Calculated properties

crystal	symmetry	system	theory	result
Ga$_3$InSe$_4$	P3m1	antimony substitutional on selenium (site 3 of 4), under -1% of biaxial strain in the (0001) plane, 6.25% Sb	PBE+D3(BJ)	unit-cell edge length a 3.795 angstrom; unit-cell parameter c 16.36 angstrom; avg. dopant–NN distance (3 neighbors) 2.838 angstrom; change in average atomic volume 1.265 %
VGeO4	Cmmm	-	MACE-MPA-0 (machine-learned potential)	lowest zone-center optical phonon frequency (negative if imaginary) 151.5 cm⁻¹
glaserite NaK$_3$S$_2$O$_8$	-	-	PBEsol	calculated largest E$_g$ near the Fermi energy 5.481 eV; calculated E$_{gap}$ (HOMO-LUMO) 5.481 eV
LiS	P6$_3$/mmc	-	PBEsol	density ρ 2.048 g cm⁻³; average distance from each atom to its closest neighbor 2.355 angstrom; unit-cell edge length a 3.938 angstrom; unit-cell parameter c 9.420 angstrom; mean nearest-neighbour distance of S 2.148 angstrom